Computed values

Task: estimate the r²SCAN result for AuSn (space group P6₃/mmc) (NiAs-type structure, in shear on (0001) along [1-100], other stresses relaxed).
Answer: minimum Au–Sn distance at maximum stress among atoms that are neighbors in the unstrained crystal 2.77 angstrom, length of the longest original Au–Sn bond at the stress maximum 3.13 angstrom, shortest interatomic distance d(Au–Au) at the highest stress for pairs that were neighbours before straining 2.85 angstrom and largest separation of initially neighboring gold atoms at the highest stress reached 2.85 angstrom